* RuCu₂Te₃ (Cm): r²SCAN+rVV10 mass per unit volume 8.25 g/cc, energy above the convex hull of competing phases 52 meV/atom, cohesive energy 3.93 eV per atom, electronic density of states at the Fermi level N(EF) 0.23 per eV per atom
* Co₃O₅Te (P1̄): r²SCAN+U+rVV10 mass per unit volume 5.71 g/cc, energy above the convex hull of competing phases 89 meV/atom
* Rb2AgO(NO3) (Pca21): DFT (r2SCAN) mass per unit volume 3.96 g/cc, energy above the convex hull of competing phases 53 meV/atom, cohesive energy 3.47 eV per atom
* W2RhZn (P4/nmm): DFT (r2SCAN) mass per unit volume 15.15 g/cc, energy above the convex hull of competing phases 275 meV/atom, cohesive energy 5.68 eV per atom, electronic density of states at the Fermi level N(EF) 0.69 per eV per atom
* TaN₂ (C2/m): r²SCAN+rVV10 mass per unit volume 8.11 g/cc, energy above the convex hull of competing phases 61 meV/atom, cohesive energy 7.09 eV per atom
* GaNi₆Mg (P4/mmm): DFT (PBEsol) mass per unit volume 8.19 g/cc, energy above the convex hull of competing phases 55 meV/atom, electronic density of states at the Fermi level N(EF) 0.81 per eV per atom
* Ir₂ScAgO₆ (P1̄): DFT (r2SCAN) mass per unit volume 9.01 g/cc, energy above the convex hull of competing phases 48 meV/atom, cohesive energy 5.34 eV per atom, electronic density of states at the Fermi level N(EF) 0.33 per eV per atom
* SnIn₂CdSb₄ (P222₁): r²SCAN+rVV10 mass per unit volume 5.70 g/cc, energy above the convex hull of competing phases 4 meV/atom, cohesive energy 2.78 eV per atom, electronic density of states at the Fermi level N(EF) 0.00 per eV per atom
* MnRhB (P-62m): DFT (r2SCAN) mass per unit volume 8.39 g/cc, cohesive energy 5.33 eV per atom, electronic density of states at the Fermi level N(EF) 0.307 per eV per atom
* Hg₃Sb₂Se₃ (R3m): r²SCAN+D4 mass per unit volume 7.58 g/cc, energy above the convex hull of competing phases 33 meV/atom, electronic density of states at the Fermi level N(EF) 0.02 per eV per atom
* Mg7Mo2O10 (C2/m): r²SCAN+U mass per unit volume 4.42 g/cc, energy above the convex hull of competing phases 108 meV/atom
* PNTe (P1̄): r²SCAN+rVV10 mass per unit volume 4.65 g/cc, energy above the convex hull of competing phases 98 meV/atom, cohesive energy 3.76 eV per atom, electronic density of states at the Fermi level N(EF) 0.02 per eV per atom